Task: estimate the PBEsol+D3(BJ) result for Zn2C (Pnnm) (remark: doubtful: it includes the strain energy of another functional's geometry).
Answer: E_f 0.66 eV/atom

Q: What does PBEsol give for TaWSi4 (C2/m) (+3% [100] uniaxial strain)?
A: The density of states within about 0.2 eV of the Fermi energy is 0.255 states/eV per atom.

Task: estimate the PBEsol result for a freestanding sheet of WSeTe (under an in-plane biaxial strain of +0.5%).
Answer: lowest zone-center optical phonon frequency (negative if imaginary) 140.0 cm^-1

Task: estimate the PBE result for In2GaAlP4 (P-4m2).
Answer: E_f -0.36 eV/atom

Q: What does HSE06+D3(BJ) give for Cd4HgSe2Te3 (Imm2)?
A: The theoretical minimum direct band gap is 1.001 eV.

Task: estimate the GW (G0W0@PBE) result for ordered Si0.5Ge0.5 (P3m1).
Answer: theoretical minimum direct band gap 1.473 eV

Task: estimate the PBEsol result for MgNiTi4O8 (F-43m).
Answer: crystal density 4.531 g/cm^3, mean nearest-neighbor separation 1.969 Å, unit-cell edge length a 8.387 Å and average of the 6 shortest interatomic distances from the Ti site 2.019 Å

Task: estimate the GFN1-xTB (tight binding) result for ordered Ga0.4Al0.6As (R3m).
Answer: C44 25.23 GPa, polycrystalline Poisson's ratio ν (Hill average) 0.301, empirical Vickers hardness estimate 4.344 GPa, polycrystalline longitudinal sound velocity 4.809 km/s, shear sound speed (polycrystalline) 2.564 km/s and Debye temperature from elastic constants 301.7 K